| Crystal | Space group | System | Theory | Remark | Result |
|---|---|---|---|---|---|
| inverse perovskite TlCa3N | - | neutral Ca on the Tl site, calculated in a cell of 40 atoms | HSE03 | doubtful | D(E) averaged from about 0.4 eV below to about 0.4 eV above E_F 0.503 states/eV per atom |
| In2BaAs2 | P2/m, no. 10 | - | DFT (r2SCAN) | - | calculated widest gap in the density of states around E_F 0.443 eV; calculated HOMO-LUMO energy gap ΔE_HL 0.443 eV |